Calculated properties

Compound & Symmetry & System & Method & Remark & Result \\
\hline
gaseous ZnMe(SiMe3)⁺ & - & doublet, cation of: methyl(trimethylsilyl)zinc & ωB97X-D3(BJ) & - & Hirshfeld charge on the Zn atom 0.53 e; Hirshfeld charge on the methyl ligand 0.00 e; Hirshfeld charge on the trimethylsilyl ligand 0.47 e; Hirshfeld spin population on the Zn atom 0.23; Hirshfeld spin population on the methyl ligand 0.27; Hirshfeld spin population on the trimethylsilyl ligand 0.50 \\
amorphous Al2O3 with 7.2 OH/nm² & - & MoCl5 adsorbed on a full inhibitor layer of methanesulfonic acid (bound by MeSO3H + OH* → CH3SO3* + H2O; 3.6 per nm²), 1.11 nm² cell, gas at 10 Pa & transition-state theory on rev-vdW-DF2//r²SCAN+rVV10 & not checked against measurements; one patch of a glass that a learned potential made; the slab has a lower form; with estimated vibrations & log10 of the equilibrium fractional coverage by the intact molecule, ignoring reactions (400 °C) -9.7 \\
gaseous Nb(NtBu)(NEt2) & - & name: (tert-butylimido)(diethylamido)niobium & ωB97M-V//ωB97X-D3(BJ) & a ground state's spin is unsure; spin-contaminated & change in the anion's energy on relaxing from the neutral's geometry -0.11 eV \\
Ca1 P2 Pd2 & I4/mmm & - & PBEsol & not checked against measurements & product ρλ of resistivity and mean free path (constant mean free path, along a) 15.8 ×10⁻¹⁶ Ω m²; product ρλ of resistivity and mean free path (constant mean free path, along c) 9.47 ×10⁻¹⁶ Ω m²; product ρλ of resistivity and mean free path (constant mean free path, averaged over directions) 12.9 ×10⁻¹⁶ Ω m² \\
bare Ru(0001) & - & reaction HfCp(NMe2)3 → Hf(C5H5)(NMe2)2* + NMe2* (HfCp(NMe2)3 = (cyclopentadienyl)tris(dimethylamido)hafnium) at a full inhibitor layer of pivalic acid (bound by tBuCOOH → C5H9O2* + ½ H2; 3.8 per nm²), 1.57 nm² cell, gas at 10 Pa & transition-state theory on rev-vdW-DF2//r²SCAN+rVV10 & not checked against measurements; from a constrained structure, not a true saddle; the final products' energy is unknown; the inhibitors move aside, over an unknown barrier; with estimated vibrations & log10 of the net rate per site in s⁻¹, ignoring competing reactions (150 °C) -63.0; log10 of the net rate per site in s⁻¹, ignoring competing reactions (250 °C) -52.3; log10 of the net rate per site in s⁻¹, ignoring competing reactions (350 °C) -45.0 \\
Al2O3 on Al0.25Ga0.75N(0001) & - & Al atom (bonded to 3 N at 1.86 Å; 2.0 Å from the defect's centre; 6.0 Å into the Al0.25Ga0.75N from the interface at the Ga face (0001) of Al0.25Ga0.75N) at an N vacancy (charge +1; 6.1 Å into the Al0.25Ga0.75N from the interface at the N face (000-1) of Al0.25Ga0.75N) in a stack & HSE06 & one small model of the interface; the glass has partly ordered & intrinsic-atomic-orbital (IAO) charge of Al (ground state) 0.97 e \\
RhSi(011) surface reaction cyclo[CH(SiI)CHCHCHCH]* → cyclo[CH(Si)CHCHCHCH]* + I* (MnP-type phase, silicon termination, unit cell with b < a < c) & - & - & optB88-vdW//rev-vdW-DF2 & the same calculation in rev-vdW-DF2 missed its lab check; the saddle has no imaginary mode on a rigid slab & activation barrier from the adsorbed reactant 0.45 eV \\
one Hf atom on suspended graphene containing a single C vacancy & - & - & rev-vdW-DF2 on r²SCAN+rVV10 geometries & the same calculation in r2SCAN+rVV10 missed its lab check & binding energy (at its deepest site, against the free atom, positive if bound) 8.74 eV; energy relative to the free atom (at the transition state for passing through) -3.59 eV; energy relative to an adatom on the pristine sheet (at its deepest site) -7.12 eV; energy relative to an adatom on the pristine sheet (at the transition state for passing through) -1.98 eV \\